{"formula": "Sc2Cu4Dy2Na2S9", "sg": "#12", "xc": "DFT (r2SCAN)", "volume per atom [Å^3/atom]": 19}
{"formula": "Ga2Ni2SmCa", "sg": "#99", "xc": "DFT (r2SCAN)", "remark": "4f moments left out", "maximum local magnetic moment [μ_B]": 0.42, "saturation magnetization [T]": 0.00, "modulus of the electron spin polarization P(EF) [%]": 0.00, "energy advantage of parallel spin alignment over the best alternative arrangement [meV per magnetic atom]": -7}
{"formula": "Mn3Si2O(PO4)6", "sg": "R-3", "xc": "r2SCAN+U", "magnetization M [μB/atom]": 0.0}
{"formula": "barium metavanadate", "sg": "#21", "xc": "DFT (r2SCAN)", "magnetization M [μB/atom]": 0.0}
{"formula": "AlSF", "sg": "#187", "case": "(11-20) face", "xc": "DFT (r2SCAN)", "γ_surf [J/m2]": 0.1}
{"formula": "CuLiSiS3", "sg": "#136", "xc": "r2SCAN+rVV10", "magnetization M [μB/atom]": 0.0}
{"formula": "Ru3Mo", "sg": "#194", "xc": "DFT (r2SCAN)", "volume per atom [Å^3/atom]": 14}
{"formula": "AlPt3GeSi", "sg": "#14", "xc": "DFT (r2SCAN)", "bulk elastic modulus [GPa]": 173}
{"formula": "InSc2Se", "sg": "#194", "case": "(10-11) face", "xc": "DFT (r2SCAN)", "γ_surf [J/m2]": 0.8}
{"formula": "La12AgTa3O28", "sg": "P2/m", "xc": "r2SCANh", "theoretical SOC-corrected band gap [eV]": 1.33, "mass density [g/cc]": 7.03, "signed distance to the hull of all other phases (positive above) [meV per atom]": 46}
{"formula": "Al2Cu2Si5Se10", "sg": "#5", "xc": "r2SCAN+rVV10", "volume per atom [Å^3/atom]": 24}
{"formula": "V3CaO4", "sg": "#65", "xc": "r2SCAN+U", "maximum local magnetic moment [μ_B]": 2.23, "saturation magnetization [T]": 0.00, "energy advantage of parallel spin alignment over the best alternative arrangement [meV per magnetic atom]": -226}
{"formula": "Be3Ni", "sg": "#225", "xc": "DFT (r2SCAN)", "mass density [g/cc]": 4.26, "signed distance to the hull of all other phases (positive above) [meV per atom]": 36, "atomization energy per atom [eV per atom]": 4.27, "total density of states (TDOS) at EF [per eV per atom]": 0.29}
{"formula": "SnAl8O14", "sg": "#12", "xc": "DFT (r2SCAN)", "enthalpy of formation [eV per atom]": -3.0}
{"formula": "AlNdCaO4", "sg": "#65", "case": "(010) face, slab: large", "xc": "the study of adsorption in HSE06 (starting from r2SCAN's structures)", "remark": "at this coverage", "energy of hydrogen adsorption with the Heyd–Scuseria–Ernzerhof (HSE06) functional [eV]": 1.07}
{"formula": "D022 Ni3Ta", "sg": "#139", "xc": "DFT (r2SCAN)", "enthalpy of formation [eV per atom]": -0.3}